rVV10 gives a sheet of SnAt2 in P63mc (1 layer) a cleavage energy of 0.3 J/m².
DFT-PBEsol gives KNbO9Rb2Ta2 in P3m1 an elastic Debye temperature of 347.3 K.
PET-OMat-S+D3(BJ) (machine-learned potential) predicts that Gd2OS2 (0 1 0) in P21/c (10.4 Å slab) has a surface energy of 1.3 J/m².
DFT-PBEsol gives Pd substituting for Pt in MgScPtCu in F-43m (1 in 8) a density of states within about 0.4 eV of the Fermi level of 0.570 states/eV per atom.
PET-MAD-S 1.6+D3(BJ) (machine-learned potential) gives In substituting for Sn in Cu2HgSnSSe3 in Cm (1 in 4) a substitution energy of -0.6 eV.
DFT-HSE06 predicts that O-site S (S_O) (next to 2 Sn and 2 Zn) in HfO8SnZn4 in P2/m (1 in every 16 substituted) has a substitution energy of 2.7 eV.
EAM (force field) gives CoAgCu4 in P4mm a bulk modulus of 117 GPa.
DFT-PBEsol gives MoSi2O6 in C2/c a volume of 11 Å³ per atom.
r2SCAN+rVV10 predicts that Hf substituting for Zr in C15 ZrCo2 in Fd-3m (1 in 8) has a substitution energy of -0.1 eV.
SevenNet-l3i5 (machine-learned potential) predicts that neutral interstitial I (I_i) in Br2ITi in Amm2 (relative to the pure elements, supercell of 32 atoms) (remark: doubtful: it includes the strain energy of another functional's geometry) has a formation energy of 0.9 eV.
r2SCAN+D3(BJ) gives the (001) surface of Sr4Ag in I4/m (4.0 Å film) (remark: doubtful) a work function of 2.6 eV.
optB88-vdW predicts that N substituting for O (site 1 of 3) in SiO2 in Pnnm (6.25% N) has a net spin moment of the cell of 1 μB and a largest spin moment on one atom of 0.827 μB.
DFT-HSE06 predicts that Y-site vanadium in CaO4Y2 in Fd-3m (1 in every 16 substituted) (remark: doubtful) has a calculated widest gap near the Fermi level of 3.361 eV.
r2SCAN+D3(BJ) predicts that C2N2Ti3V in C2/m has a formation energy of -1.4 eV per atom.
r2SCAN+D3(BJ)+SOC gives AgAuPdSn in P3m1 (remark: doubtful: it includes the strain energy of another functional's geometry) a formation energy of 0.0 eV per atom.
DFT-PBEsol predicts that the (11-20) surface of Al5As3Sb2 in R3m (8.3 Å film) has an ionization energy of 5.1 eV.
DFT-r2SCAN gives a neutral missing O atom (v_O) (site 3 of 4) in Cu2H3KO10S2 in C2/m (supercell size: 36 atoms) a net spin moment of the cell of 4 μB and a largest spin moment on one atom of 0.714 μB.
PET-OMat-S (machine-learned potential) gives InRuZr in Cmcm a formation energy of -0.3 eV per atom.
DFT-PBEsol gives Ba2Cu3O5 (0 1 0) in Immm (3.9 Å slab) a work function of 2.9 eV.
DFT-r2SCAN gives Pd-site Ni (Ni_Pd) in a sheet of FeO6Pd2 (1 in every 8 substituted) (remark: doubtful: the cells may be in different spin or electronic states, so their differences needn't come from the stated change) a lattice constant a of 5.102 Å, a height between the outermost atoms of 1.945 Å, a mean distance from the doped site to its 6 nearest neighbours of 1.884 Å and a change in area per atom of -4.072 %.
AM05 predicts that a neutral In vacancy (site 1 of 2) in In2S3 in Fddd (40-atom cell, S-rich) (remark: doubtful: it includes the strain energy of another functional's geometry) has a formation energy of 3.6 eV.
optB88-vdW gives ScSe2Y in P-3m1 a density of states within about 0.4 eV of the Fermi level of 0.660 states/eV per atom.
DFT-HSE06 gives a neutral Cr vacancy in KGaCr2O8 in C2/m (36-atom cell, from the pure elements) (remark: doubtful: it includes the strain energy of another functional's geometry) a formation energy of 9.4 eV.
DFT-HSE06 gives Au2Yb (1 1 0) in I4/mmm (5.2 Å slab) a work function of 3.3 eV.
DFT (LDA) predicts that Al2NP (1 1 0) in Pmc21 (6.0 Å slab) has an ionization energy of 5.8 eV.
HSEsol gives the (100) surface of W2IrRh in I4/mmm (9.7 Å film) a work function of 4.7 eV.
DFT-PBEsol gives Br4FrK2Rb in P2/m a bulk modulus of 14 GPa.
DFT-HSE06 predicts that the (100) surface of YScCr2O8 in I-4m2 (3.5 Å film) (remark: doubtful) has a calculated band gap of 1.8 eV.
r2SCAN+rVV10 gives a neutral Rh-on-Ni antisite (Rh_Ni) in Mg4NiRh3 in R-3m (supercell size: 32 atoms) a density of states within about 0.4 eV of the Fermi level of 0.537 states/eV per atom.
GAM gives AgAl2Ni in Fm-3m a density of states within about 0.4 eV of the Fermi level of 0.278 states/eV per atom and an energy of mixing from NiAl and AgAl in the Pm-3m structure of 52.68 meV/atom.
DFT-r2SCAN gives ordered V2Al0.75Ga0.25 in Immm a density of states within about 0.4 eV of the Fermi level of 0.882 states/eV per atom and an energy of mixing from V2Ga and V2Al in the I4/mmm structure of 0.959 meV/atom.
HISS gives Cr8Rh (1 0 1) in I4/mmm (8.1 Å slab) a work function of 3.7 eV.